Computed values

When a Ga atom (bonded to 5 O; to 6 O without the defect; 3.97 Å from the defect) at an O vacancy (charge +2; the missing O was bonded to 1 In, 1 Ga and 1 Zn; nearest metals In at 2.1 Å, Zn at 2.2 Å, Ga at 2.4 Å, Zn at 2.9 Å and Zn at 3.0 Å) in amorphous InGaZnO4 is calculated with LAK on r2SCAN geometries (remark: such values missed their lab check; a learned potential made the glass), the quadrupole coupling C_Q of ⁷¹Ga is 14.2 MHz.

We ran LAK on r2SCAN geometries on a Ga atom (bonded to 4 O; 1.91 Å from the defect) at an O vacancy (charge +2; the missing O was bonded to 3 Ga; nearest metals Ga at 1.9 Å, Ga at 2.0 Å, Ga at 2.1 Å, Ga at 2.7 Å and Ga at 2.9 Å) in non-crystalline Ga₂O₃ (remark: such values missed their lab check; a learned potential made the glass; the sign means little, as η is near 1) and found that its quadrupole coupling C_Q of ⁷¹Ga is -14.1 MHz.